Simulation summary

| Crystal | Case | Method | Remark | Result |
|---|---|---|---|---|
| the reaction COH* → CO* + H* on Al-terminated Ni2Al3(10-11) | - | r2SCAN+rVV10//rev-vdW-DF2 | the same calculation in rev-vdW-DF2 missed its lab check | activation barrier from the adsorbed reactant 1.28 eV |
| CH2CHCHCH2(ads) → CH2CHCHCH(ads) + H(ads) on the Rh(100) surface | - | r2SCAN+rVV10//rev-vdW-DF2 | the same calculation in rev-vdW-DF2 missed its lab check | activation barrier from the adsorbed reactant 0.48 eV; energy of the transition state relative to the gas-phase reactant -2.64 eV |
| reaction Cu(P(CH3)3)(acac)* → Cu(CH3C(O)CHC(CH2)O)(P(CH3)3)* + H* on Al-terminated θ-CuAl2(001) precovered with 2.7 CH3CH(CH2)CH3 per nm² | 1.83 nm² cell, acac: acetylacetonate | rev-vdW-DF2 | this method missed its lab check on clean surfaces' barriers; the surface itself rearranges; a bond is so stretched that an adsorbate may be little more than its pieces; the layer rearranges into a higher form than its reference, and a lower one may exist; an adsorbed state may be short-lived; it may split as it lands; the search may have missed a lower arrangement of the layer | activation barrier from the adsorbed reactant 1.77 eV |
| dissociation Al(C2H5)2(acac)* → Al(C2H5)2* + acac* on the Al/Ru-terminated RuAl(110) surface | acac: acetylacetonate | RPBE//rev-vdW-DF2 | the reactant is unbound in this method, so this means little | activation barrier from the adsorbed reactant 0.60 eV |
| cleavage of TiBr4* into TiBr3* + Br* on an Al3Ti(110) slab terminated by Al and pre-covered by 5.7 C2H5 per nm² | 1.4 nm² cell | rev-vdW-DF2 | this method missed its lab check on clean surfaces' barriers; the barrier may be too high, as the path starts above the reactants' lowest state; the program warned about an electronic state; the layer rearranges into a higher form than its reference, and a lower one may exist; only an estimate, as no saddle converged | activation barrier from the adsorbed reactant 1.21 eV; energy of the transition state relative to the gas-phase reactant 0.82 eV |
| the reaction CH3OH* → CH3* + OH* on Mo(110) precovered with 1.8 CH2CHCHCH2 per nm² | 1.12 nm² cell | rev-vdW-DF2 | this method missed its lab check on clean surfaces' barriers; the layer has a lower arrangement that the search missed | activation barrier from the adsorbed reactant 0.99 eV; reverse activation barrier from the separately adsorbed products 2.92 eV; energy of the transition state less that on the clean surface, both relative to the gas 0.09 eV |
| CH2CHCH2* → CH2CHCH* + H* on Al/Rh-terminated RhAl(110) with 4.0 preadsorbed Al(CH3) per nm² | 1.01 nm² cell | RPBE//rev-vdW-DF2 | - | activation barrier from the adsorbed reactant 1.21 eV; reverse activation barrier from the separately adsorbed products 0.52 eV; energy of the transition state less that on the clean surface, both relative to the gas 0.42 eV |
| dissociation of adsorbed NH3 into adsorbed NH2 and H on Cl-precovered Ir(111) (7.8 Cl atoms per nm²) | 1.03 nm² cell | r2SCAN+rVV10//rev-vdW-DF2 | the same calculation in rev-vdW-DF2 missed its lab check on clean surfaces' barriers; the layer rearranges into a higher form than its reference, and a lower one may exist; the search may have missed a lower arrangement of the layer | activation barrier from the adsorbed reactant 2.13 eV; reverse activation barrier from the separately adsorbed products 0.59 eV; energy of the transition state relative to the gas-phase reactant 0.34 eV; energy of the transition state less that on the clean surface, both relative to the gas 0.41 eV |
| splitting of Hf(HF)NF2* into HfNF2* + HF* on the mixed hafnium/nitrogen-terminated HfN(100) surface | - | rev-vdW-DF2 | this method missed its lab check; a reactant or product has no intact minimum | activation barrier from the adsorbed reactant 0.58 eV |
| reaction Al(N(CH3)2)(EtCp)* → Al(EtCp)* + N(CH3)2* on Al-terminated NiAl(100) | - | optB88-vdW//rev-vdW-DF2 | the same calculation in rev-vdW-DF2 missed its lab check; an adsorbate's ring lies on the surface, and has nearly left its metal | activation barrier from the adsorbed reactant 1.08 eV |
| the reaction Ru(C6H6)(chd)* → Ru(C6H6)* + chd* on Ru(10-15) precovered with 1.2 chd per nm² | 1.69 nm² cell, chd: 1,3-cyclohexadiene | r2SCAN+rVV10//rev-vdW-DF2 | the same calculation in rev-vdW-DF2 missed its lab check on clean surfaces' barriers; an adsorbate's ring lies on the surface, and has nearly left its metal; DFT didn't follow the whole path | activation barrier from the adsorbed reactant 0.14 eV |
| bond cleavage in SiBr2CH3* to yield CH3* and SiBr2* on the Si-terminated HfSi(210) slab (bulk cell with b < c < a) | - | optB88-vdW//rev-vdW-DF2 | the same calculation in rev-vdW-DF2 missed its lab check | activation barrier from the adsorbed reactant 1.39 eV |
| reaction Co(acac)2* → Co(acac)* + acac* on Si-terminated CoSi2(111) precovered with 8.1 H per nm² | 1.49 nm² cell, acac: acetylacetonate | RPBE//rev-vdW-DF2 | the layer has a lower arrangement that the search missed; DFT didn't follow the whole path; the reactant is unbound in this method, so this means little | activation barrier from the adsorbed reactant 0.47 eV |
| Ni(PF3)4* → Ni(PF3)3* + PF3* step on the Ni/Si-terminated NiSi(010) slab (bulk axes ordered b < a < c) | - | optB88-vdW//rev-vdW-DF2 | the same calculation in rev-vdW-DF2 missed its lab check; the surface itself rearranges; only an estimate, as no saddle converged | activation barrier from the adsorbed reactant 1.42 eV; energy of the transition state relative to the gas-phase reactant 0.85 eV |
| Pt(111) surface step *Pt(acac)2 → *Pt(CH3C(O)CHC(CH2)O)(acac) + *H | acac: acetylacetonate | optB88-vdW//rev-vdW-DF2 | the same calculation in rev-vdW-DF2 missed its lab check | activation barrier from the adsorbed reactant 0.86 eV; energy of the transition state relative to the gas-phase reactant -1.75 eV |
| BH2OC(CH3)(CHC(CH3)(O))* → BHOC(CH3)(CHC(CH3)(O))* + H* on Ni(111) | - | optB88-vdW//rev-vdW-DF2 | the same calculation in rev-vdW-DF2 missed its lab check; a lower, chelated state may have been missed | activation barrier from the adsorbed reactant 0.07 eV |
| the reaction SiHBr2* → SiHBr* + Br* on Si-terminated hexagonal MoSi2(10-11) | - | r2SCAN+rVV10//rev-vdW-DF2 | the same calculation in rev-vdW-DF2 missed its lab check; the surface itself rearranges; a bond is so stretched that an adsorbate may be little more than its pieces; the path may not begin at the reactant's pose | activation barrier from the adsorbed reactant 0.26 eV |
| step OH* → H* + O* on the Si-terminated Mo3Si(110) surface with a Si precoverage of 17.7 nm⁻² | 1.35 nm² cell | rev-vdW-DF2 | this method missed its lab check on clean surfaces' barriers; the search may have missed a lower arrangement of the layer; the barrier may be too low, as DFT didn't follow the whole path | activation barrier from the adsorbed reactant 0.88 eV; energy of the transition state less that on the clean surface, both relative to the gas -0.45 eV |